Simulation summary

With a mean-field microkinetic model on RPBE//rev-vdW-DF2 (worse than guessing on published processes), we obtain for thermal ALD of RhSi on Si-terminated MnP-type RhSi(011) (axes b < a < c) from Rh(CH2CHCH2)(CO)2, then SiCl4, then H2 (doses: 10 Pa for 2 s then 100 Pa for 10 s then 100 Pa for 10 s, with 5 s purges) (remark: this model missed its lab check; growth from the precursor alone may be false; the model has no sink for the precursor's carbon, so any that stays limits growth; unlimited, CVD-like growth from an endless supply of gas, off the film's composition, with solid C favoured) a net Rh gain per ALD cycle at a substrate temperature of 300 °C of 8.2 atoms/nm², a net Si gain per ALD cycle at a substrate temperature of 300 °C of 0.00 atoms/nm², a net Rh gain per ALD cycle at a substrate temperature of 400 °C of 310 atoms/nm² and a net Si gain per ALD cycle at a substrate temperature of 400 °C of 0.00 atoms/nm².
Calculations on a surface F atom (bonded to Si; 0.5 Å below the surface's top heavy atom; one of 4 alike) of α-cristobalite SiO2(101) with 4.9 F per nm² with r2SCAN+rVV10 yield a d_F-Si of 1.57 Å.
With r2SCAN with a full core hole, we obtain for an O atom (neighbours Zn at 1.98 Å (which has 4 O), In at 2.05 Å (4 O), Zn at 2.10 Å (4 O), In at 2.12 Å (6 O)) in amorphous 2:1:2 indium-gallium-zinc oxide (defect-free, quenched sample 2, 1 eV broadening, energy scale calibrated to ZnO's measured peak) (remark: such values missed their lab check; a learned potential made the glass) an O K-edge XANES onset energy at σ = 0.25 Mb of 531.51 eV, an intensity-weighted mean energy of the O K-edge absorption (528–548 eV) of 538.86 eV, an energy of the 1st of 2 peaks in the oxygen K-edge X-ray absorption spectrum of 533.7 eV and an O K-edge absorption peak energy (2nd of 2 peaks) of 540.3 eV.
With LAK on r2SCAN geometries, we obtain for a Zn atom (bonded to 4 O; 3.71 Å from the defect) at an O vacancy (charge 0; the missing O was bonded to 1 In, 1 Ga and 1 Zn; nearest metals In at 1.4 Å, Ga at 1.6 Å, Zn at 2.3 Å, Zn at 2.8 Å and Zn at 3.0 Å) in InGaZnO$_{4}$ in the amorphous phase (remark: such values missed their lab check; a learned potential made the glass) a ⁶⁷Zn quadrupole coupling C_Q (eQV_zz/h) of 14.6 MHz.
With PBEsol + transition-state theory with r2SCAN vibrations, we obtain for a surface vacancy in fcc Cu(311) (ideal cut) (remark: the same calculation in r2SCAN missed its lab check on pure metals' adatoms) a log10 of the defect diffusion coefficient along [0$\bar{1}$1] in cm²/s at 300 °C of -7.3, a lg(δD) for surface mass transport along [0$\bar{1}$1], δD in cm³/s, T = 100 °C of -22.2, a lg(δD) for surface mass transport along [0$\bar{1}$1], δD in cm³/s, T = 300 °C of -17.9 and a lg(δD) for surface mass transport along [0$\bar{1}$1], δD in cm³/s, T = 400 °C of -16.8.
Calculations on L12 Ni$_{3}$Sn (r2SCAN structure) with PBEsol + Boltzmann transport with a constant mean free path (remark: the same calculation in r2SCAN missed its lab check; the mean Hall coefficient's sign depends on the scattering that is assumed) yield a 295 K ordinary Hall coeff. (low field, − for electrons, + for holes) of 5.74 ×10⁻¹⁰ m³/C.
Calculations on Re on Al's site at the 1/2⟨110⟩ edge dislocation in Al (Fm-3m) (Burgers vector 1/2⟨110⟩, line along ⟨112⟩, glide plane (111), one defect per 9.8 Å of line) with PBEsol yield a shortest bond length of Re at the dislocation core of 2.62 Å, a q_Löwdin(Re) at the dislocation core of 0.06 e, a distance of the lowest-energy site from the dislocation core centre of 4.7 Å and a ΔV/V (Voronoi) of its most favorable site in the clean core of -1.9 %.
With HSE06, we obtain for a vacant oxygen site (Vac$_{\mathrm{O}}$) in cubic O$_{3}$Y$_{2}$ (net spin 1 μB at charge +1 and 0 μB at charge 0) (remark: such values missed their lab check) a PL FWHM (0 K, electron capture, initial charge +1) of 0.46 eV.
With ωB97M-V/SMD//B3LYP-D4, we obtain for the cleavage of the Ge–Ge bond in the Ge cluster model GeH$_{2}$F-GeH$_{3}$ by aqueous HF$_{2}$⁻ (3 further explicit waters, etchant at 1 mol/L, associative path) (remark: this method missed its lab check; ωB97M-V's barriers for Ge and SiGe are far above those from measured etch rates) a Gibbs energy of activation at 25 °C taken as the largest increase from the reactants or any preceding minimum of 130.2 kJ mol⁻¹, a log₁₀(k$_{TST}$/s⁻¹) per bond (25 °C, [etchant] = 1 M) of -10.0 and an Eyring log(k$_{2}$/M⁻¹ s⁻¹) per bond at 25 °C and infinite dilution of -10.0.
With LDA, we obtain for sphalerite-type Al$_{0.75}$Sc$_{0.25}$N with B occupying 2.08% of the cation sublattice (stress-free, one quasi-random Al35Sc12BN48 cell) (remark: the same calculation in HSE06 missed its lab check) a theoretical band gap (counting any defect levels) of 2.68 eV.
With HSE06, we obtain for Sn_Zn + H near the interface of amorphous Al$_{2}$O$_{3}$ on amorphous InGaZn$_{4}$O$_{7}$ (2.3 Å into the amorphous InGaZn4O7 from interface 1) (remark: one site in one model; shallow levels aren't counted) a lowest-formation-energy charge state across the whole amorphous InGaZn$_{4}$O$_{7}$ band gap of 3 e.
Calculations on rutile TiO2 with 4 F for O and 1 Ti vacancy in 16 formula units (lowest arrangement found, stress-free, space group P1, the ideal rutile cell's axes a ≤ b) with PBEsol (remark: not checked against measurements; undoped rutile TiO2 comes out much too soft; includes local shifts around the defects) yield an average polar shift of Ti in the a direction of 0.014 Å, an average b-axis polar displacement of titanium atoms of 0.029 Å and a mean polar off-centring of titanium along the c axis of 0.028 Å.
With PBEsol on HSE06 geometries, we obtain for a vacancy of Si in 4H-SiC (P63mc) (4H polytype, charge -2, spin 1, on the quasi-cubic site of Si, about Cs symmetry, nucleus: Si with 4 C at 1.82 to 1.90 Å, 4.89 Å from the atom with the most spin, mean of 2 alike) (remark: not fully relaxed) a spin density integrated over the atom's Voronoi cell of 0.012 electrons.
Calculations on gaseous MoF5(hmds) (hmds: bis(trimethylsilyl)amido) with PBE0-D3(BJ) yield a shortest center-to-ligand Mo-F distance of 1.846 Å, a maximum centre–ligand Mo–F bond distance of 1.873 Å, a distance from the central Mo to the ligand N atom of 1.880 Å, an IAO partial charge of the central Mo atom of 2.19 e and a q(Mo) of the central atom from Bader analysis of 3.12 e.
With r2SCAN+rVV10, we obtain for a C atom (in C5H7O2; bonded to O and 2 C; one of 2 alike) of reacted acetylacetone (enol) (split into C5H7O2 (on Zr) and H (on O)) on hydroxylated m-ZrO$_{2}$($\bar{1}$11) slab with 4.5 bridge-bonded OH per nm² of surface (coverage 0.75 per nm²) (remark: other products may be lower) a d_C-O of 1.27 Å, a shortest C–C bond length of 1.40 Å, a C-C bond length (max) of 1.50 Å and a Δz above the uppermost heavy atom of the adsorbate-free surface of 2.0 Å.
Calculations on the aqueous oxidation of the Si-Si bond of Si(OH)2F-SiH3 (a cluster model of silicon) by H2O2 (3 further explicit waters, etchant at 1 mol/L, multistep oxidation) with LC-ωPBE-D3(BJ)/SMD//B3LYP-D4 (remark: this method missed its lab check) yield a complexation free energy at 25 °C (reactant complex minus separated reactants) of 17.5 kJ mol⁻¹, a free energy of the adduct intermediate relative to the isolated reactants at 25 °C of 53.8 kJ mol⁻¹, a Gibbs free energy of TS2 (Si–O formation, Si–Si and O–O cleavage, H transfer) relative to the separated reactants at 25 °C of 102.1 kJ mol⁻¹ and a ΔG of the product complex vs. separated reactants (25 °C) of -523.7 kJ mol⁻¹.
With r²SCAN, we obtain for polar orthorhombic (Pca21) Hf$_{0.5}$Zr$_{0.5}$O$_{2}$ with Ca on 3.12% of the cation sites and compensating vacancies on 1.56% of the O sites ((111) film at -3% biaxial strain, one quasi-random Zr16Hf15CaO63 cell, uniform polarization reversal with oxygen crossing the cation planes, through Pbcm) (remark: the same calculation in r2SCAN+rVV10 missed its lab check; real films switch at far lower fields) a homogeneous-switching coercive field from the path's steepest slope, forward of 16.0 MV/cm and an intrinsic coercive field from the maximum slope of the switching path, backward of 17.6 MV/cm.
With HSE06 on r2SCAN+rVV10 geometries, we obtain for oxygen-deficient Sc-doped rutile TiO$_{2}$ (2 Ti-site Sc and 1 O vacancy in 8 f.u.) (lowest arrangement found, (101) film clamped to the lattice of SnO2, space group P1) (remark: not checked against measurements) a theoretical band gap of 3.94 eV.
Calculations on the reaction Sn* + 4 F* + 2 Hhfac(g) → Sn vacancy + SnF2(hfac)2(g) + 2 HF(g) at a top Sn atom (originally bonded to 6 F) on (001) SnF$_{4}$ (1.65 nm² cell) with HSE06-D3(BJ)//r2SCAN+rVV10 (remark: r2SCAN+rVV10 missed its lab check on which materials etch) yield a net reaction energy per atom removed of 3.37 eV.
With ωB97X-D3(BJ), we obtain for the ligand redistribution MoO$_{2}$Cl$_{2}$(g) + Al(CH$_{3}$)$_{3}$(g) → MoO$_{2}$(CH$_{3}$)Cl(g) + Al(CH$_{3}$)$_{2}$Cl(g) a ΔS‡ (298 K, 1 bar, singlet path, vs. separated reactants) of -184.5 J/(mol K) and a ΔZPE‡ (singlet, relative to separated reactants) of 5.9 kJ mol⁻¹.
Calculations on the germanium–vacancy pair (Vac$_{\mathrm{Si}}$–Ge$_{\mathrm{Si}}$) in diamond cubic Si (net spin 0 μB at charge 0 and 1 μB at charge -1, in a metastable form at charge -1) with r²SCAN (remark: the spin is unsure; the carrier changes its orbital on the way; such barriers missed their lab check, and real ones can be far lower) yield a Marcus barrier for electron capture in charge state 0 of 0.03 eV and a nonradiative hole capture barrier in the Marcus approximation, charge state -1 before capture of 0.29 eV.
Calculations on the third transition state in the aqueous cleavage of the Si-O bond of SiF2-O in the ring SiF2O(SiH2O)3 (a cluster model of SiO2) by F⁻ (3 further explicit waters, etchant at 1 mol/L, associative path; at this point: 3 H transfers) with B3LYP-D4/C-PCM yield a d(Si–O) for the bond to the leaving group of 1.835 Å and a magnitude of the imaginary vibrational frequency of 500 cm⁻¹.
With rev-vdW-DF2//r2SCAN+rVV10, we obtain for the reaction Hf(MeCp)2Me(OMe) → C14H19HfO* + H* (by C-H scission; Hf(MeCp)2Me(OMe) = methoxo(methyl)bis(methylcyclopentadienyl)hafnium) at a full inhibitor layer of (dimethylamino)trimethylsilane (bound by SiMe3(NMe2) → SiC5H14N* + ½ H2; 1.9 per nm²), less one molecule per cell, on bare Ru(0001) (1.57 nm² cell) (remark: not checked against measurements; other bonds change too; the inhibitors move aside, over an unknown barrier) a ΔE, separated reactants → adsorbed products of -2.22 eV.
Calculations on a Si dangling bond (backed by three Si, a model of the Pb1 centre) near the interface of interface between SiO$_{2}$ and Si(001) in model 2 (1.1 Å into the Si from interface 2, total charge 0, reaction: Si• + H2 → Si-H + H) with RPBE + transition-state theory with a kT/h prefactor (remark: one path at one site in one model; the released atom ends up bonded, not free; the same calculation in HSE06 missed its lab check) yield an order of magnitude, log10(k/s⁻¹), of the forward rate with zero-point vibrational energy correction at 125 °C of 2.9, an order of magnitude, log10(k/s⁻¹), of the forward rate with zero-point vibrational energy correction at 400 °C of 7.2, a zero-point-corrected log10 of the reverse reaction rate in s⁻¹ at 125 °C of 7.8 and a zero-point-corrected log10 of the reverse reaction rate in s⁻¹ at 400 °C of 10.1.
With r²SCAN, we obtain for fluorine substituting for oxygen in amorphous indium zinc oxide with In:Zn = 1:1 (at an O site originally bonded to Zn at 1.96 Å, In at 2.09 Å, In at 2.14 Å, Zn at 2.22 Å) (remark: a learned potential made the glass; not checked against measurements; one site in one model; in a larger cell the conduction band may take its electrons; includes a lasting rearrangement of the glass) a (1+/1-) transition level below the conduction band of -1.43 eV.
Calculations on perovskite-phase BaZrO$_{3}$ ((001) film at +3% biaxial strain, space group Ima2) with PBEsol (remark: not checked against measurements) yield a strain energy E$_{strain}$ relative to the zero-stress cell of 126.7 meV per formula unit and a mean in-plane stress (positive for tension) of 8.5 GPa.
With DD-RSH-CAM, we obtain for substitutional hafnium on the aluminum site (Hf$_{\mathrm{Al}}$) in Al$_{7}$BN$_{8}$ (Cm, no. 8) (an ordered alloy, on the 4b site with 4 N neighbours at a mean 1.90 Å) (remark: spin-orbit coupling matters here, and is left out; less sure for a partly filled d or f shell; the carriers may be the host's own; a charge may not be stable; this method missed its lab check) a (1-/3-) transition level above the valence band of 5.60 eV and a (1-/3-) transition level below the conduction band of 0.31 eV.
With r²SCAN, we obtain for P42/nmc ZrO$_{2}$ containing 3.12 cation% Ca, compensating O vacancies on 1.56% and further uncompensated O vacancies on 3.12% of the O sites (stress-free, one quasi-random Zr31CaO61 cell) (remark: not checked against measurements) an ε$_{∞}$ (mean) of 5.47.
With r2SCAN+rVV10, we obtain for polar orthorhombic (Pca21) HfO$_{2}$ with Sr on 3.12% of the cation sites and compensating vacancies on 1.56% of the O sites ((001) film at +3% biaxial strain, one quasi-random Hf31SrO63 cell, uniform polarization reversal with oxygen crossing the cation planes, through Pbcm) an average relative displacement of anions and cations on polarization reversal of 0.759 Å and a path-averaged Z* per anion of -2.11 e.
With LAK, we obtain for the nickel phosphide Ni$_{2}$P (P$\bar{6}$2m, no. 189) (r2SCAN structure) a mean Fermi velocity v$_{F}$ of 3.56 ×10⁵ m/s.
With r²SCAN, we obtain for a free-standing 2.23 nm thick (110) film of intermetallic NiAl (Pm$\bar{3}$m, no. 221) (11 atomic layers, 300 K, current along [001]) (remark: not checked against measurements) a width-normalised Sharvin conductance G$_{Sh}$/W of 27.6 G₀/nm, a Sharvin conductance per unit area of 0.962 ×10¹⁵ S/m², a (G$_{bal}$/A)/(G$_{bal}$/A)_bulk of 0.974 and an electrical conductivity normalized to the bulk value for the same constant relaxation time of 0.833.
Calculations on scandium-doped HfO$_{2}$, monoclinic P21/c polymorph, 6.25% cation-site substitution, 1.56% of O sites vacant as compensation (stress-free, one quasi-random Hf30Sc2O63 cell) with HSE06 on r2SCAN+rVV10 geometries (remark: not checked against measurements) yield a theoretical band gap (counting any defect levels) of 5.21 eV.